First-principles data

Calculations on AlAgTe2 (P-3m1) with PW91 yield a density of states N(E) averaged over approximately E_F ± 0.2 eV of 0.167 states/eV per atom and an average v_F of 4.841 10⁵ m/s.
Calculations on ScAgCs2Cl6 (P4/mmm) with PBEsol yield an a-axis length of 5.102 Å, a c-axis length of 10.90 Å, a ρ_calc of 3.694 g/cm3, an average distance from each atom to its closest neighbor of 2.688 Å, a shortest Sc nearest-neighbour distance of 2.405 Å and a longest Sc–X distance (X = first-shell neighbor) of 2.551 Å.
With HSE06@PBE, we obtain for GaAlF6 (R-3) (+0.75% isotropic strain within the (0001) plane) a calculated direct gap E_g,dir of 8.033 eV.
With PBE, we obtain for Nb2CN (P4/mmm) (ε_[100] = +4.5%, uniaxial) a density of states N(E) averaged over approximately E_F ± 0.2 eV of 0.467 states/eV per atom, an average v_F of 7.516 10⁵ m/s, a strain energy per atom of 26.10 meV atom⁻¹ and a uniaxial stress σ (positive in tension) of 15.42 GPa.